Simulation summary

With MACE-MPA-0 (machine-learned potential), we obtain for a neutral v(W) center in WFe2B3 (Amm2, no. 38) (36-atom cell, from the pure elements) a defect formation energy of 2.03 eV.
Calculations on a neutral Te-on-Bi antisite in a sheet of Bi2Sb2SeTe5 (20-atom cell, from the pure elements) with PET-OMat-S (machine-learned potential) yield a defect formation energy of 1.07 eV.
With GGA-PBE, we obtain for a neutral v(Si) center (next to 4 Si) in disilicon carbide (Imm2, no. 44) (30-atom cell, Si-rich) a defect formation energy of 0.39 eV.
Calculations on a neutral Ge-on-Se antisite in SnGe2SeTe2 (P3m1) (24-atom cell, from the pure elements) with RPBE (remark: doubtful: it includes the strain energy of another functional's geometry) yield a defect formation energy of 1.62 eV.
Calculations on a neutral v(S) center (site 5 of 5) in ordered SnS1.25Se0.75 (Pm, no. 6) (24-atom cell, from the pure elements) with PBE+D3 yield a defect formation energy of 1.52 eV.
Calculations on a neutral v(Hg) center in ordered Mg0.5Cd0.25Hg0.25Te (P1, no. 1) (32-atom cell, from the pure elements) with PBE+D3(BJ) (remark: doubtful: it includes the strain energy of another functional's geometry) yield a defect formation energy of 2.13 eV.
Calculations on a neutral v(Br) center in ordered Na0.5Li0.5Cl0.5Br0.5 (R3m, no. 160) (28-atom cell, from the pure elements) with SCAN (remark: doubtful: it includes the strain energy of another functional's geometry) yield a defect formation energy of 4.59 eV.
With MACE-MPA-0 (machine-learned potential), we obtain for a neutral v(Te) center (next to 4 Mg) in ordered Mg0.5Cd0.25Zn0.25Te (P3m1, no. 156) (32-atom cell, from the pure elements) a defect formation energy of 3.92 eV.
With PET-OMat-S (machine-learned potential), we obtain for a neutral Al(i) center in YGa4AlN6 (Cm, no. 8) (36-atom cell, from the pure elements) a defect formation energy of 5.52 eV.
Calculations on a neutral v(O) center (next to 6 Mg) in Mg3CuO4 (Pm-3m, no. 221) (32-atom cell, from the pure elements) with SevenNet-0 (machine-learned potential) yield a defect formation energy of 5.47 eV.
Calculations on a neutral Ba(Sr) center (next to 4 Ba and 4 Sr) in ordered Ba0.25Sr0.75 (Fm-3m, no. 225) (32-atom cell, Ba-rich) with MACE-MPA-0 (machine-learned potential) yield a defect formation energy of 0.01 eV.
With RPBE, we obtain for a neutral P interstitial in In5GaP4As2 (P1) (24-atom cell, from the pure elements) (remark: doubtful: it includes the strain energy of another functional's geometry) a defect formation energy of 3.41 eV.
With r²SCAN+rVV10, we obtain for a neutral Ge(W) center in WTiSiGe (Pmm2, no. 25) (32-atom cell, from the pure elements) (remark: doubtful: it includes the strain energy of another functional's geometry) a defect formation energy of 1.09 eV.
With GGA-PBEsol, we obtain for a neutral v(In) center in PtIn2 (Fm-3m, no. 225) (24-atom cell, In-rich) a defect formation energy of 1.83 eV.
Calculations on a neutral Ga(N) center in GaAlNAs (P3m1, no. 156) (36-atom cell, from the pure elements) with PBE+D3(BJ) (remark: doubtful: it includes the strain energy of another functional's geometry) yield a defect formation energy of 2.20 eV.
Calculations on a neutral v(Na) center in NaAlGe (P4/nmm, no. 129) (24-atom cell, from the pure elements) with GGA-PBE yield a defect formation energy of 0.83 eV.